DFT results

With HSE, we obtain for CaCu$_4$Al$_7$Pb (space group P1, #1) (far pair) (remark: doubtful: it includes the strain energy of another functional's geometry) an E$_{int}$ of the pair (< 0 for attraction) of 0.104 eV. With GGA-PBEsol, we obtain for Ta$_3$Ni (space group Pm$\bar{3}$n, #223) a near-Fermi-level density of states (DOS, window half-width ≈ 0.4 eV) of 0.993 states/eV per atom. Calculations on the (110) Au$_2$GaSb surface (space group I$\bar{4}$2d, #122) (8.0 Å film) with PET-OMat-S (machine-learned potential) (remark: doubtful: the cells may differ in a second way, such as a distortion that only some of them made, so their differences needn't come from the stated change) yield a specific surface energy of 0.31 J m⁻². With HSE, we obtain for Cd substituting for Al in In4AlAs4Sb (space group I-4m2) (1 in 5) (remark: doubtful: it includes the strain energy of another functional's geometry) a substitutional energy of 1.19 eV.